First-principles data

| crystal | case | method | remark | result |
|---|---|---|---|---|
| amorphous SiO2 bearing 4.1 OH groups per square nanometer | surface O atom (bonded to 2 Si, and to Hf of the adsorbate; 2.3 Å below the adsorbate-free surface's top heavy atom) beside intact adsorbed Hf(OMe)4, surface coverage 0.69 nm⁻² | PBEsol ΔSCF on r²SCAN+rVV10 geometries | its lab check passed, but had no case like this; one small patch, and a learned potential made the glass; the surface is metastable, as it has a lower form | core-level O 1s binding energy (from the vacuum level of the adsorbate-free surface, calibrated to one measured line) 538.26 eV; core-level O 1s binding-energy shift (relative to the substrate's own line) 0.10 eV |
| hydroxylated alpha-phase Al2O3 (0001) with 15.3 × 10¹⁴ bridging OH groups per cm² | surface O atom (bonded to 2 Al, and to Si of the adsorbate; accepting an H bond from O; 0.2 Å above the adsorbate-free surface's top heavy atom) beside the adsorbed product of the step O-H* + SiMe3Cl → O-SiMe3* + HCl, surface coverage 0.73 nm⁻² | r²SCAN ΔSCF on r²SCAN+rVV10 geometries | its lab check passed, but had no case like this; the product may have lower forms | core-level O 1s binding energy (from the vacuum level of the adsorbate-free surface, calibrated to one measured line) 534.92 eV; core-level O 1s binding-energy shift (relative to the substrate's own line) 0.68 eV; initial-state part of the O 1s shift (relative to the substrate's own line) 0.47 eV; final-state (screening) part of the O 1s shift (relative to the substrate's own line) 0.21 eV |
| amorphous HfO2 with 6.7 OH per nm² | surface O atom (bonded to Hf, and to Si of the adsorbate; accepting an H bond from O; 0.1 Å above the adsorbate-free surface's top heavy atom) beside reacted Si(nPr)Cl3 (split into C3H7Cl2Si (on O) and Cl (on Hf)), coverage 0.84 per nm² | r²SCAN ΔSCF on r²SCAN+rVV10 geometries | its lab check passed, but had no case like this; one small patch, and a learned potential made the glass; other products may be lower | core-level O 1s binding energy (from the vacuum level of the adsorbate-free surface, calibrated to one measured line) 535.79 eV; core-level O 1s binding-energy shift (relative to the substrate's own line) 1.44 eV; initial-state part of the O 1s shift (relative to the substrate's own line) 0.65 eV; final-state (screening) part of the O 1s shift (relative to the substrate's own line) 0.79 eV |
| amorphous InGaZnO4 bearing 6.9 OH groups per square nanometer | surface O atom (bonded to H and Ga, and to Ru of the adsorbate; donating an H bond to O; 0.4 Å below the adsorbate-free surface's top heavy atom) beside intact adsorbed RuO4, surface coverage 0.86 nm⁻² | HSE06 ΔSCF on r²SCAN+rVV10 geometries | its lab check passed, but had no case like this; one small patch, and a learned potential made the glass; the surface is metastable, as it has a lower form; less sure, as electrons probably drifted into a level that the hole pulls down | core-level O 1s binding energy (from the vacuum level of the adsorbate-free surface, calibrated to one measured line) 536.26 eV; core-level O 1s binding-energy shift (relative to the substrate's own line) 1.72 eV |